First-principles data

crystal	symmetry	theory	m_orb(Fe) for M ∥ b [μ_B]	Fe orbital magnetic moment (spin quantization axis along a) [μ_B]
Fe-Rh-Pt compound Fe2Rh3Pt3	Pmmm	r²SCAN+SOC	0.064	0.066